Q: What does r2SCAN give for ScMn2 in Cmcm?
A: The elastic constant C11 is 178 GPa, the elastic constant C12 is 21.5 GPa, the elastic constant C13 is 18.9 GPa, the elastic constant C22 is 139 GPa, the elastic constant C23 is 23.8 GPa and the elastic constant C33 is 153 GPa.

Task: estimate the r2SCAN+U result for Ni₂Ti₃V(PO₄)₆ in No. 1.
Answer: elastic constant C24 -7.2 GPa, elastic constant C25 -1.4 GPa, elastic constant C26 -20.9 GPa, elastic constant C34 -13.8 GPa, elastic constant C35 -16.7 GPa and elastic constant C36 -7.9 GPa

Task: estimate the r2SCAN+rVV10 result for La₄PtSe₃ (lanthanum platinum selenide) in No. 65.
Answer: elastic constant C11 114 GPa, elastic constant C12 34.1 GPa, elastic constant C13 70.5 GPa, elastic constant C22 128 GPa, elastic constant C23 33.2 GPa and elastic constant C33 120 GPa

Q: What does r2SCAN+rVV10 give for CoNbTe2 in P21/c?
A: The elastic constant C46 is -9.3 GPa.

Task: estimate the r2SCAN result for Sr₂Zn₃InSn₄ intermetallic in No. 115.
Answer: elastic constant C11 61.4 GPa, elastic constant C12 58.1 GPa, elastic constant C13 27.9 GPa, elastic constant C33 99.1 GPa, elastic constant C44 29.3 GPa and elastic constant C66 17.8 GPa

Task: estimate the r2SCAN result for Pd₃AuAl₂ intermetallic in No. 11.
Answer: elastic constant C46 2.9 GPa

Task: estimate the r2SCAN result for ZrNb₄Mo intermetallic in No. 12.
Answer: elastic constant C11 230 GPa, elastic constant C12 144 GPa, elastic constant C13 127 GPa, elastic constant C22 212 GPa, elastic constant C23 143 GPa and elastic constant C33 215 GPa

Task: estimate the r2SCAN result for RhPtCuSn intermetallic in No. 216 (remark: elastically unstable).
Answer: elastic constant C11 85.6 GPa, elastic constant C12 251 GPa and elastic constant C44 89.9 GPa

Q: What does r2SCAN give for In8Ga3 in C2/m (remark: elastically unstable)?
A: The elastic constant C11 is 46.3 GPa, the elastic constant C12 is 31.6 GPa, the elastic constant C13 is 32.9 GPa, the elastic constant C22 is 51.2 GPa, the elastic constant C23 is 39.4 GPa and the elastic constant C33 is 54.2 GPa.

Task: estimate the r2SCAN result for Ti4SiC2 in Cmcm.
Answer: elastic constant C44 119 GPa, elastic constant C55 154 GPa and elastic constant C66 175 GPa

Q: What does r2SCAN+rVV10 give for Tl₄SnTe₃ (thallium tin telluride) in No. 140?
A: The elastic constant C11 is 58.5 GPa, the elastic constant C12 is 22.9 GPa, the elastic constant C13 is 23.2 GPa, the elastic constant C33 is 49.0 GPa, the elastic constant C44 is 20.8 GPa and the elastic constant C66 is 18.3 GPa.

Q: What does r2SCAN+rVV10 give for ZnInSb₂ (zinc indium antimonide) in No. 122?
A: The elastic constant C11 is 52.7 GPa, the elastic constant C12 is 45.5 GPa, the elastic constant C13 is 46.7 GPa, the elastic constant C33 is 52.8 GPa, the elastic constant C44 is 11.8 GPa and the elastic constant C66 is 7.2 GPa.

Task: estimate the r2SCAN+rVV10 result for TiF4 in P21/c.
Answer: elastic constant C46 -2.2 GPa

Q: What does r2SCAN give for RbSb(SO₄)F₂ in No. 33?
A: The elastic constant C11 is 40.3 GPa, the elastic constant C12 is 23.9 GPa, the elastic constant C13 is 15.6 GPa, the elastic constant C22 is 76.5 GPa, the elastic constant C23 is 33.4 GPa and the elastic constant C33 is 29.5 GPa.

Q: What does r2SCAN+U+rVV10 give for vanadium(III) oxybromide (VOBr) in No. 59?
A: The elastic constant C11 is 144 GPa, the elastic constant C12 is 40.6 GPa, the elastic constant C13 is 15.9 GPa, the elastic constant C22 is 178 GPa, the elastic constant C23 is 16.7 GPa and the elastic constant C33 is 37.1 GPa.

Q: What does r2SCAN give for ScPd3In2 in P-3m1?
A: The elastic constant C11 is 201 GPa, the elastic constant C12 is 108 GPa, the elastic constant C13 is 88.3 GPa, the elastic constant C33 is 220 GPa, the elastic constant C44 is 31.5 GPa and the elastic constant C14 is 21.5 GPa.